{"compound": "La₂Cu₂O₅(111) surface", "space_group": "No. 55", "system": "terminated by O (out of LaCuO) over La, Cu, O, O, LaCu (out of LaCuO) and O, from the bulk band edges", "method": "r²SCAN", "ionization energy [eV]": 4.9}
{"compound": "Ba₄P₂O(101) surface", "space_group": "No. 139", "system": "terminated by Ba over P, from the bulk band edges", "method": "r²SCAN+rVV10", "ionization energy [eV]": 2.2}
{"compound": "NASICON-type CaTi₄(PO₄)₆(0001) surface", "system": "terminated by Ti over 3 O, from the bulk band edges", "method": "r²SCAN", "ionization energy [eV]": 8.2}
{"compound": "SrCa₂O₃(101̄1) surface", "space_group": "No. 164", "system": "terminated by a half-occupied layer of Sr over O, from the bulk band edges", "method": "r²SCAN", "ionization energy [eV]": 3.6}